First-principles data

When TaO₂Cl [Cmcm] is calculated with r2SCAN+rVV10, the layer thickness between outermost atomic planes is 6.64 Å, the interlayer distance in the bulk crystal is 9.06 Å and the shortest interlayer contact distance d_min is 3.59 Å.